Computed values

With r2SCAN+rVV10, we obtain for barium titanium borate (space group P6_3/m, no. 176) a calculated smallest direct gap of 2.86 eV.